Within PET-MAD-S 1.6+D3(BJ) (machine-learned potential), AuSbV2O7 [C2] is found to have a polycrystalline shear modulus in the Voigt-Reuss-Hill approximation of 23.54 GPa, a Young's modulus (Voigt–Reuss–Hill average) of 57.90 GPa, a Poisson's ratio νH in the Hill approximation of 0.230, a polycrystalline longitudinal sound velocity of 3.453 km/s, a transverse acoustic velocity vT in polycrystalline form of 2.045 km/s and a Debye temperature derived from elastic moduli of 277.9 K. Within DFT (PBE), rhombohedral BiPb [R-3m] is found to have a D_calc of 10.74 g/cm3, an average nearest-neighbor distance of 3.567 Å, a lattice parameter a of 3.567 Å, a length of lattice vector c of 17.51 Å and a shortest Pb–X distance (X any atom) of 3.567 Å. CoAl3 [Pm-3m] (+1.5% uniaxial strain along [111]) was studied in DFT (r2SCAN) (remark: without LO-TO splitting), where its highest phonon wavenumber at q = 0 (without LO–TO splitting) equals 430 1/cm. Ta3VSe10 [Amm2] (at 1 GPa) was studied in DFT (PBE), where its calculated smallest valence-to-conduction band gap at the same k-point equals 0.239 eV.